| Crystal | System | Functional | Remark | Result |
|---|---|---|---|---|
| loss of one Cl atom from adsorbed RhCl3 to the Rh(111) surface, leaving RhCl2* and Cl*, at a C2H5 precoverage of 5.0 per nm² | 1.01 nm² cell | optB88-vdW//rev-vdW-DF2 | the same calculation in rev-vdW-DF2 missed its lab check on clean surfaces' barriers; an adsorbed state may be short-lived; it may split as it lands; no saddle, and the path may rise further | energy of the proposed path's top above the adsorbed reactant 0.22 eV |
| reaction Ru(C6H6)(chd)* → Ru(C6H6)* + chd* on Al-terminated RuAl(100) precovered with 1.9 CH3CH(CH2)CH3 per nm² | 1.61 nm² cell, chd: 1,3-cyclohexadiene | r²SCAN+rVV10//rev-vdW-DF2 | the same calculation in rev-vdW-DF2 missed its lab check on clean surfaces' barriers; no saddle, and the path may rise further | energy of the proposed path's top above the adsorbed reactant 3.13 eV; energy of the proposed path's top relative to the gas-phase reactant 2.47 eV |